We ran r2SCAN on the molecular O2 interstitial defect in amorphous InGaO (In/Ga = 2/1) (charge -2, as a peroxide ion, with O bonded to Ga at 2.19 Å, In at 2.23 Å, In at 2.27 Å, and O bonded to In at 2.18 Å, In at 2.20 Å) (remark: a learned potential made the glass) and found that its O-O bond length is 1.459 Å, its highest harmonic wavenumber of the defect's atoms, with the host held is 913 cm-1 and its mean Bader charge of that O is -0.71 e.
We ran r2SCAN on an O2 molecule at an interstitial site in amorphous InGaZnO with an In:Ga:Zn ratio of 2:3:1 (net charge 0, triplet molecular O2, not bound to a metal through either O) (remark: a learned potential made the glass) and found that its O-O bond length is 1.213 Å, its highest harmonic wavenumber of the defect's atoms, with the host held is 1533 cm-1 and its mean Bader charge of that O is -0.07 e.
When an interstitial O2 molecule in amorphous Ga-Zn oxide (Ga:Zn = 1:5) (charge 0, as a triplet O2 molecule, with O bonded to no metal, and O bonded to Zn at 2.47 Å) is calculated with r2SCAN (remark: a learned potential made the glass), the O-O bond length is 1.228 Å, the highest harmonic wavenumber of the defect's atoms, with the host held is 1402 cm-1 and the mean Bader charge of that O is -0.13 e.
We ran r2SCAN on a-Ga-Zn-O (Ga:Zn = 5:1) containing an O_i defect (charge 0, as a peroxide ion, with O bonded to Ga at 1.90 Å, Ga at 2.23 Å, Zn at 2.36 Å, and O bonded to Ga at 1.96 Å, Ga at 2.08 Å) (remark: a learned potential made the glass) and found that its O-O bond length is 1.469 Å, its highest harmonic wavenumber of the defect's atoms, with the host held is 924 cm-1 and its mean Bader charge of that O is -0.70 e.
When a-In2O3 with interstitial O (charge 0, as a peroxide ion, with O bonded to In at 2.13 Å, and O bonded to In at 2.11 Å, In at 2.17 Å) is calculated with r2SCAN (remark: a learned potential made the glass), the O-O bond length is 1.485 Å, the highest harmonic wavenumber of the defect's atoms, with the host held is 864 cm-1 and the mean Bader charge of that O is -0.71 e.
We ran r2SCAN on an interstitial O2 molecule in amorphous In-Ga-Zn oxide (In:Ga:Zn = 4:2:3) (charge -1, as a superoxide ion, with O bonded to Zn at 2.19 Å, and O bonded to Zn at 2.10 Å, In at 2.40 Å) (remark: a learned potential made the glass) and found that its O-O bond length is 1.319 Å, its highest harmonic wavenumber of the defect's atoms, with the host held is 1177 cm-1 and its mean Bader charge of that O is -0.41 e.
When the molecular O2 interstitial defect in amorphous InZnO (In/Zn = 1/2) (charge -1, as a superoxide ion, with O bonded to Zn at 2.17 Å, In at 2.24 Å, and O bonded to Zn at 2.16 Å, In at 2.30 Å) is calculated with r2SCAN (remark: a learned potential made the glass), the O-O bond length is 1.308 Å, the highest harmonic wavenumber of the defect's atoms, with the host held is 1202 cm-1 and the mean Bader charge of that O is -0.40 e.
We ran r2SCAN on an O2 molecule at an interstitial site in amorphous InGaZnO with an In:Ga:Zn ratio of 1:3:2 (charge -2, as a peroxide ion, with O bonded to Ga at 2.01 Å, In at 2.25 Å, and O bonded to In at 2.14 Å, Zn at 2.31 Å, In at 2.59 Å) (remark: a learned potential made the glass) and found that its O-O bond length is 1.479 Å, its highest harmonic wavenumber of the defect's atoms, with the host held is 872 cm-1 and its mean Bader charge of that O is -0.72 e.